Simulation summary

* second transition state in the aqueous oxidation of the Si-Si bond of SiH2(OH)-Si(GeH3)3 (a cluster model of SiGe) by H2O2, 3 further explicit waters, etchant at 1 mol/L, multistep oxidation; at this point: 2 H transfers: B3LYP-D4/C-PCM Si–Si distance to the leaving group 2.387 angstrom, magnitude of the imaginary vibrational frequency 464 1/cm
* the second transition state in the aqueous oxidation of the Si-Si bond of SiH3-SiH3 (a cluster model of silicon) by H2O2 with F⁻, 3 further explicit waters, etchant at 1 mol/L, its parts already together, multistep oxidation; at this point: Si-O forms, Si-Si breaks, O-O breaks and H transfer: B3LYP-D4/C-PCM Si–Si distance to the leaving group 2.441 angstrom, magnitude of the imaginary vibrational frequency 571 1/cm
* the intermediate in the aqueous cleavage of the Si-Si bond of SiH2(SiH3)-SiH3 (a cluster model of silicon) by HF2⁻ with NH4⁺, 3 further explicit waters, etchant at 1 mol/L, its parts already together, associative path; at this point: adduct: B3LYP-D4/C-PCM Si–Si distance to the leaving group 2.345 angstrom, internuclear separation R(Si–F) of the new bond 1.944 angstrom, angle subtended at the central atom by the added group and the leaving group 90 deg
* the first transition state in the aqueous cleavage of the Si-Si bond of SiH3-SiH3 (a cluster model of silicon) by water (helped by ethylenediamine), 3 further explicit waters, etchant at 1 mol/L, associative path; at this point: Si-O forms and H transfer: B3LYP-D4/C-PCM Si–Si distance to the leaving group 2.344 angstrom, magnitude of the imaginary vibrational frequency 122 1/cm, bond-forming Si–O distance 2.259 angstrom, angle θ between the incipient bond and the bond to the leaving group (LG) 81 deg
* the second transition state in the aqueous cleavage of the Si-Si bond of Si(GeH3)(SiH3)(OH)-SiH3 (a cluster model of SiGe) by OH⁻, 3 further explicit waters, etchant at 1 mol/L, associative path; at this point: Si-Si breaks: B3LYP-D4/C-PCM Si–Si distance to the leaving group 2.939 angstrom, magnitude of the imaginary vibrational frequency 124 1/cm
* third transition state in the aqueous cleavage of the Si-Si bond of Si(OH)-Si under the dimer of a nine-atom cage cut from Si(100) and capped with H (a cluster model of silicon) by F⁻, 3 further explicit waters, etchant at 1 mol/L, associative path; at this point: H transfer: B3LYP-D4/C-PCM Si–Si distance to the leaving group 3.914 angstrom, magnitude of the imaginary vibrational frequency 926 1/cm
* second transition state in the aqueous oxidation of the Si-Si bond of SiF-Si across the dimer of a nine-atom cage cut from Si(100) and capped with H (a cluster model of silicon) by HO2⁻, 3 further explicit waters, etchant at 1 mol/L, multistep oxidation; at this point: Si-Si breaks: B3LYP-D4/C-PCM Si–Si distance to the leaving group 3.291 angstrom, magnitude of the imaginary vibrational frequency 50 1/cm
* first transition state in the aqueous oxidation of the Si-Si bond of Si(OSiH3)(SiH3)(OH)-SiH3 (a cluster model of silicon with oxygen) by peracetic acid, 3 further explicit waters, etchant at 1 mol/L, multistep oxidation; at this point: Si-O forms and 3 H transfers: B3LYP-D4/C-PCM Si–Si distance to the leaving group 2.370 angstrom, magnitude of the imaginary vibrational frequency 513 1/cm, bond-forming Si–O distance 1.928 angstrom, angle θ between the incipient bond and the bond to the leaving group (LG) 82 deg
* intermediate in the aqueous oxidation of the Si-Si bond of Si(OH)3-SiH3 (a cluster model of silicon) by H2O2 with HF, 3 further explicit waters, etchant at 1 mol/L, its parts already together, multistep oxidation; at this point: adduct: B3LYP-D4/C-PCM Si–Si distance to the leaving group 2.374 angstrom
* the second transition state in the aqueous cleavage of the Si-Si bond of SiF2-Si on an edge of a ten-atom cage cut from silicon and capped with H, as on a (100) face (a cluster model of silicon) by water, 3 further explicit waters, in pure water, associative path; at this point: Si-Si breaks: B3LYP-D4/C-PCM Si–Si distance to the leaving group 3.388 angstrom, magnitude of the imaginary vibrational frequency 77 1/cm
* fourth transition state in the aqueous cleavage of the Si-Si bond of SiH2(OH)-SiF3 (a cluster model of silicon) by F⁻, 3 further explicit waters, etchant at 1 mol/L, associative path; at this point: Si-O forms and H transfer: B3LYP-D4/C-PCM Si–Si distance to the leaving group 4.139 angstrom, magnitude of the imaginary vibrational frequency 1132 1/cm
* second intermediate in the aqueous cleavage of the Si-Si bond of SiH-Si across the dimer of a nine-atom cage cut from Si(100) and capped with H (a cluster model of silicon) by HF2⁻, 3 further explicit waters, etchant at 1 mol/L, associative path; at this point: with the bond broken and a new group on the center: B3LYP-D4/C-PCM Si–Si distance to the leaving group 4.059 angstrom, internuclear separation R(Si–F) of the new bond 1.665 angstrom, angle subtended at the central atom by the added group and the leaving group 155 deg
* third transition state in the aqueous cleavage of the Si-Si bond of Si(OSiH3)(SiH3)(OH)-SiH3 (a cluster model of silicon with oxygen) by HF2⁻, 3 further explicit waters, etchant at 1 mol/L, associative path; at this point: H transfer: B3LYP-D4/C-PCM Si–Si distance to the leaving group 4.151 angstrom, magnitude of the imaginary vibrational frequency 192 1/cm
* first intermediate in the aqueous cleavage of the Si-Si bond of SiH2(OH)-SiH2SiH3 (a cluster model of silicon) by F⁻, 3 further explicit waters, etchant at 1 mol/L, associative path; at this point: adduct: B3LYP-D4/C-PCM Si–Si distance to the leaving group 2.362 angstrom, internuclear separation R(Si–F) of the new bond 1.794 angstrom, angle subtended at the central atom by the added group and the leaving group 88 deg
* the second transition state in the aqueous cleavage of the Si-Si bond of SiH(SiH3)2-SiH3 (a cluster model of silicon) by HF with acetic acid, 3 further explicit waters, etchant at 1 mol/L, its parts already together, associative path; at this point: Si-Si breaks and H transfer: B3LYP-D4/C-PCM Si–Si distance to the leaving group 3.386 angstrom, magnitude of the imaginary vibrational frequency 770 1/cm